When GaNiSm in No. 62 is calculated with r2SCAN, the G is 23 GPa and the E is 63 GPa.
We ran r2SCAN on B2Fe5Si in No. 140 and found that its G is 126 GPa and its E is 314 GPa.
When Mg2RhRu in No. 139 is calculated with r2SCAN, the G is 42 GPa and the E is 114 GPa.
When Cr3SnN in P-4m2 is calculated with r2SCAN, the G is 45 GPa and the E is 119 GPa.
When B2Ir9La4 in No. 164 is calculated with r2SCAN+rVV10, the G is 84 GPa and the E is 221 GPa.
When KMoO3 in Cmcm is calculated with r2SCAN, the G is 57 GPa and the E is 145 GPa.
When InAl11Sb12 in Pmn21 is calculated with r2SCAN+rVV10, the G is 31 GPa and the E is 79 GPa.
We ran r2SCAN on CrCs2O4 in No. 36 and found that its G is 11 GPa and its E is 29 GPa.